First-principles data

| Formula | Space group | Case | experiment | Theory | Remark | Result |
|---|---|---|---|---|---|---|
| rhombohedral BaTiO3 | - | -1.5% [0001] uniaxial strain, lateral dimensions fixed | unstrained BaTiO3 (P4mm): smallest direct gap = 3.05 eV (298 K, optical absorption) | GW (G0W0@PBE) | - | computed E_g (direct) 4.529 eV |
| ordered Ta0.5Nb0.5N | #26 | - | - | DFT-PBE | - | cell volume per atom 13.0 Å^3/atom |
| Zn2SeS | P3m1 | - | - | MACE-MPA-0 (machine-learned potential) | - | cell volume per atom 22.0 Å^3/atom |
| Ag2NiSn | #225 | under 12 GPa pressure | - | DFT-PBEsol | - | mean density of states in a window of roughly ±0.2 eV centred on E_F 0.432 states/eV per atom; Fermi velocity averaged over the Fermi surface 7.531 10⁵ m/s |
| TiWO5 | #38 | - | - | DFT-PBE | - | cell volume per atom 13.3 Å^3/atom |
| ordered W0.25Mo0.75S2 | #187 | ε_[11-20] = +1.5%, uniaxial | - | DFT (r2SCAN) | doubtful | m_e* 0.62 m_0 |
| Pt | Fm-3m | at 8 GPa | Pt (Fm-3m) at ambient pressure: band gap = 0 eV (a metal, no gap) | DFT-PBE | - | computed energy gap 0.00 eV |
| NbMoV2Se8 | #47 | - | - | DFT-PBEsol | doubtful | largest single-site spin moment (m_max) 0.748 μ_B |
| L12 Ni3Pd | #221 | ISPIN = 1 | - | DFT-PBE | - | lattice constant a 3.635 Å; mass density 9.764 g/cm^3; average nearest-neighbor distance 2.571 Å |
| MoTaN2 | #187 | - | - | DFT-PBE | - | mass density 12.07 g/cm^3; average nearest-neighbor distance 2.195 Å; lattice constant a 2.958 Å; lattice parameter c 5.534 Å; average distance from the Ta site to its 6 nearest neighbors 2.203 Å |
| HfTa2ZrSi4 | Pmm2 | +1% biaxial strain in the (001) plane | - | DFT (r2SCAN) | - | cell volume per atom 17.0 Å^3/atom |
| TaNb2CN2 | #44 | biaxial ε_∥ = +3%, (001) plane | - | DFT-PBEsol | - | mean density of states in a window of roughly ±0.2 eV centred on E_F 0.409 states/eV per atom; strain energy E_s 33.06 meV per atom; half-trace of the in-plane stress tensor (compression negative) 15.90 GPa |